DFT results

Calculations on the (010) facet of Rb4Hg2O [C2/m, monoclinic] (10.7 Å thick layer) with DFT-HSE06 yield a density of states within about 0.2 eV of the Fermi level of 0.465 states/eV per atom. With HISS, we obtain for the (010) facet of Ni5In3Sn2 [Cmcm, orthorhombic] (12.7 Å thick layer) (remark: doubtful: it includes the strain energy of another functional's geometry) a surface energy of 1.44 J/m². With DFT-HSE06, we obtain for the (0001) facet of Mg3ZnAl3 [P6_3/m, hexagonal] (11.7 Å thick layer) a computed band gap of 0.00 eV. Calculations on a neutral Ag interstitial in Mg4La2RhAg [Amm2] (32-atom cell) with HISS (remark: doubtful: a label or description may not fit the structure that was computed) yield a density of states within about 0.4 eV of the Fermi level of 0.450 states/eV per atom. With MACE-MPA-0 (machine-learned potential), we obtain for Ti2Co3Ir [Pmn21] (remark: doubtful: it relaxed to a cell whose proportions differ from the given one's by over 8%) an energy of formation of -0.45 eV per atom. Calculations on the (100) surface of SrMgAu5 [I-4m2] (10.7 Å film) with r²SCAN+SOC yield a density of states within about 0.2 eV of the Fermi level of 0.360 states/eV per atom. With DFT-r2SCAN, we obtain for Cu2SO5 [C2/m] a mean distance from S to its 4 nearest neighbours of 1.481 Å. With DFT-r2SCAN, we obtain for BaMgCu [P-62m, hexagonal] a volume of 28.6 Å³ per atom. With optPBE-vdW, we obtain for the (001) facet of CaMgAuAl [C2/m, monoclinic] (15.1 Å thick layer) a density of states within about 0.2 eV of the Fermi level of 0.485 states/eV per atom. With DFT-r2SCAN, we obtain for a Hf substitutional on vanadium in Nb2VMo [F-43m, cubic] (1 in every 8 substituted) a substitution energy of 0.41 eV. With DFT (LDA), we obtain for neutral antisite S on the Hf sublattice (site 1 of 2) in Hf2TaS3Se3 [P3m1, trigonal] (36-site supercell) a density of states within about 0.4 eV of the Fermi level of 0.270 states/eV per atom. Calculations on the (001) facet of titanium monoarsenide [P2_13, cubic] (10.0 Å thick layer) with DFT-HSE06 yield a work function of 4.31 eV.